Computed values

the (001) Ag4Zn surface in C2/m (9.0 Å film) was studied in HSE06 hybrid DFT, where its calculated bandgap equals 0.00 eV.

Within HSE06 hybrid DFT, a film with its surfaces parallel to the (110) planes of PdNi4 (about 8 Å thick ({210} on the underlying cubic axes), with Co for the outermost Ni) is found to have a calculated bandgap of 0.00 eV.

Within HISS, the (001) WIr8 surface in I4/mmm (5.8 Å film) is found to have a calculated bandgap of 0.00 eV.

Within HSE06 hybrid DFT, the (100) Ge2Si surface in P21 (11.7 Å film, hydrogen-capped) is found to have a calculated bandgap of 1.77 eV.

A film with its surfaces parallel to the (100) planes of BaAg2Ge2 (about 9 Å thick, with Cd for the outermost Ag) was studied in HSE06 hybrid DFT, where its calculated bandgap equals 0.00 eV.

Within r2SCAN meta-GGA, RbMoPO5Cl in P4/nmm is found to have a calculated bandgap of 1.03 eV.

A film with its surfaces parallel to the (110) planes of YPtPdIn (about 12 Å thick) was studied in HSE06 hybrid DFT, where its calculated bandgap equals 0.00 eV.

Pt4Ni in I4/m was studied in HSE06 hybrid DFT, where its calculated bandgap equals 0.00 eV.